Calculated properties

formula & space group & system & theory & remark & result \\
\hline
a free-standing (011) film of 12 cation layers cut from polar orthorhombic (Pca21) Hf0.5Zr0.5O2 & - & polar axis c, Hf and Zr in alternate planes, bare & r2SCAN+rVV10 & this method missed its lab check; it may have no barrier to the lower form; only metastable & change from the bulk in the spacing between cation layers 1 and 2 (counted from the polarization's positive face) -1.7 %; change from the bulk in the spacing between cation layers 2 and 3 (counted from the polarization's positive face) -2.8 %; change from the bulk in the spacing between cation layers 3 and 4 (counted from the polarization's positive face) 1.0 %; change from the bulk in the spacing between cation layers 4 and 5 (counted from the polarization's positive face) 1.3 %; change from the bulk in the spacing between cation layers 5 and 6 (counted from the polarization's positive face) 0.9 %; change from the bulk in the spacing between cation layers 6 and 7 (counted from the polarization's positive face) 0.4 % \\
5-atom indium cluster on the (111) surface of silver & - & most stable structure located, not reacted with the substrate & PBEsol & the same calculation in r2SCAN+rVV10 missed its lab check; a larger cell may hold a lower, longer shape & binding energy per atom against isolated adatoms (positive if bound) 0.28 eV; energy to detach one atom as an isolated adatom 0.49 eV; binding energy per atom against free atoms (positive if bound) 2.80 eV; energy to split into adsorbed clusters of 3 and 2 atoms 0.69 eV \\
individual Mo adatom on Co(0001) in the presence of 0.25 ML of coadsorbed I & - & - & RPBE & not checked against measurements; the adatom is metastable, as it's lower once it enters or rearranges the surface; it may sink or react before it hops; it has partly or wholly broken a bond of the surface; functionals disagree on its spin; the added element's arrangement is assumed & hopping diffusion barrier in the easiest direction 0.199 eV \\
a-In-Ga-Zn-O (In:Ga:Zn = 3:1:2) containing an O_i defect & - & site hosting a peroxo group at defect charge 0, one O neighboring Zn at 1.99 Å and In at 2.29 and 2.36 Å, its partner In at 2.15 and 2.48 Å, Fermi level at the bottom of the conduction band, with respect to 1/2 O₂ & r2SCAN & a learned potential made the glass; not checked against measurements, and a related check on crystals missed; one site in one model & formation energy (charge 0) 0.94 eV; formation energy (charge -2) -0.34 eV \\
6-coordinate surface site on α-AlF₃(01-12) & - & ligand transfer F* + B(CH3)3 → CH3* + BF(CH3)2, which hands CH3 to a top Al atom (originally bonded to 6 F), lateral cell area of 1.92 nm² & RPBE//r2SCAN+rVV10 & r2SCAN+rVV10 missed its lab check on barriers; a higher saddle may lie on the way; the saddle may be that of another motion & activation barrier (from the adsorbed state) 1.06 eV; transition-state energy (relative to the separated reactants) 1.32 eV; reverse barrier (from the adsorbed products) 1.08 eV \\
wurtzite gallium(III) nitride & P6₃mc, no. 186 & Cd substituting for Ga neighboring F substituting for N, charge -1, atom: Cd with 3 N at 2.17 to 2.26 Å and 1 F at 2.24 Å, part of the defect & r2SCAN & - & Bader charge of Cd (ground state) 0.93 e \\
α-cristobalite SiO2(101) with 4.9 single silanols per nm² & - & band of the bend of OH bonded to Si and Zr (one mode per cell) at the reacting site after the step O-SiMe3* + ZrCl4 → O-ZrCl3* + SiMe3Cl (earlier: SiMe3(NMe2) binds at O-H and loses NMe2 as HNMe2), 1.6 nm² cell & rev-vdW-DF2 & such values missed their lab check in r2SCAN+rVV10; the product may have lower forms & harmonic wavenumber 1104 cm-1 \\
gaseous AlMe(SH) & - & name: methyl(sulfanyl)aluminium & binary-encounter-Bethe (BEB) theory on Hartree-Fock orbitals with an ωB97M-V threshold & this method missed its lab check & peak total electron-impact ionization cross section 10.6 Å² \\
clean C54 TiSi₂(001) surface & - & N atom (in C9H17N2Zr; bonded to 2 C and Zr, and to Ti of the surface) of reacted ZrCp(NMe2)3 (split into C9H17N2Zr (on Si and Ti) and C2H6N (on Ti)), adsorbate coverage of 0.64 per nm² & r2SCAN on r2SCAN+rVV10 geometries & the thin slab distorts; the surface is metastable, as it has a lower form; other products may be lower & Bader charge of N (ground state) -1.30 e; Bader charge of N (with the core hole, counting its charge) -1.22 e; adsorbate's gain of Bader electrons with the core hole (which overstates the charge transfer) 0.59 \\
gas-phase oxidative addition NbCp(CO)3 + H2O → NbHCp(OH)(CO)3 & - & - & ωB97X-D3(BJ) & - & Hirshfeld charge on the Nb in the first reactant 0.40 e; O-H distance (reacting bond in the second reactant) 0.96 Å; O-H Mayer bond order (reacting bond in the second reactant) 1.00; Hirshfeld charge on the O in the second reactant -0.33 e \\
HfO₂ (amorphous) on WSe₂ (monolayer) & - & O atom (bonded to 1 Hf at 1.78 Å; 0.0 Å from the defect's centre; 1.0 Å into the amorphous HfO2 from the interface) at an O dangling bond (backed by one Hf) (charge -1; 1.0 Å into the amorphous HfO2 from the interface) in a stack & HSE06 ΔSCF on HSE06+D3(BJ) geometries & atoms' shifts narrowly missed their lab check; one small model of the interface & core-level O 1s binding-energy shift (relative to the mean line inside the amorphous HfO2 without the defect) -2.88 eV \\
Ir-site P in amorphous Ir₄₅Ta₅₅ & - & arithmetic mean over sites & PBEsol on r2SCAN geometries & not checked against measurements; a learned potential made the glass; only 1 site gave a value; sites were chosen for an easy hop of the host's atom & binding energy to a neighbouring Ir vacancy (positive if they attract) 0.14 eV; barrier to hop into a neighbouring Ir vacancy 0.13 eV \\
MgZn₃Se₄ & P-43m, no. 215 & Na substituting for Zn, ordered alloy, at the chemical-potential limit that minimizes the defect formation energy, μ_Na = -1.96 eV and μ_Zn = -1.66 eV referenced to the elements & r2SCAN with HSE06 band edges + a polaron self-interaction correction & not checked against measurements & formation energy with Fermi level at valence band top (charge 0) 1.36 eV \\
InAl₃As₄ & P-43m, no. 215 & C substituting for In, alloy with ordered site occupancies & r2SCAN with HSE06 band edges & this method missed its lab check on levels & zero phonon line (hole capture at charge 0) 1.30 eV; relaxation energy (hole capture at charge 0) 0.16 eV; mean phonon energy (hole capture at charge 0) 31 meV; lower bound on the Huang Rhys factor (hole capture at charge 0) 5.1; classical barrier to nonradiative capture (hole capture at charge 0) 2.04 eV; emission width at 300 K (hole capture at charge 0) 0.23 eV \\
bulk crystalline LaF₃ & P-3c1 & etch reaction LaF3(s) + 3 Htfac(g) → La(tfac)3(g) + 3 HF(g) (tfac = trifluoroacetylacetonate) & HSE06-D3(BJ)//r2SCAN+rVV10 & only r2SCAN+rVV10 has a lab check's verdict & overall reaction energy per atom removed 3.37 eV \\
gas-phase ligand exchange Ir(Me-amd)(CO)2 + SiH3N(CH3)2 → Ir(N(CH3)2)(CO)2 + SiH3N(C(CH3)(NCH3))(CH3) & - & Me-amd: N,N'-dimethylacetamidinate & transition-state theory with Eckart tunneling on ωB97M-V//ωB97X-D3(BJ) & not checked against measurements; a far lower saddle may exist & log10 of the rate constant in cm³ molecule⁻¹ s⁻¹ (100 °C, high-pressure limit) -26.6; log10 of the rate constant in cm³ molecule⁻¹ s⁻¹ (200 °C, high-pressure limit) -24.5; log10 of the rate constant in cm³ molecule⁻¹ s⁻¹ (300 °C, high-pressure limit) -23.2; log10 of the rate constant in cm³ molecule⁻¹ s⁻¹ (400 °C, high-pressure limit) -22.2 \\